Crystal & Symmetry & Functional & Calculated smallest direct gap [eV] \\
\hline
V$_2$La$_2$N$_5$ & P1 & HSE06 hybrid DFT & 1.46 \\